First-principles data

amorphous InGaZnO4 (cooled at 270 K/ps), O atom (bonded to 2 Ga and 2 Zn; 3.07 Å from the defect) at an O vacancy holding two H (charge 0; as two H on metals; the missing O was bonded to 3 Zn; nearest metals Zn at 1.6 Å, Zn at 2.1 Å, Zn at 2.3 Å, Zn at 3.1 Å and In at 3.7 Å); LAK on r2SCAN geometries (remark: such values missed their lab check; a learned potential made the glass); quadrupole coupling C_Q of ¹⁷O 3.40 MHz